At the r2SCAN+rVV10 level, P-3m1 SrMg2N2(10-11) on P42/mmc PtS(101) shows a work of separation of 1.24 J/m², a shortest distance across of 2.36 Å and an interface dipole of -2.57 eV. At the r2SCAN+rVV10 with HSE06 band edges level, a film of cubic Ir(111) on cubic RbCl(100) (remark: this method failed a lab check: a barrier's change between two metals on one substrate) shows an electron barrier of 2.94 eV and a hole barrier of 3.36 eV. At the r2SCAN+rVV10 level, a hexagonal Pr(0001)/hexagonal Mo2GaC(0001) junction shows a work of separation of 3.42 J/m², a shortest distance across of 2.91 Å and a contact potential of -1.25 eV. According to r2SCAN+rVV10, a bct In(110)/cubic ScSe(100) junction, coincidence cell 2 has a work of separation of 0.893 J/m², a shortest distance across of 3.00 Å and a contact potential of 1.02 eV.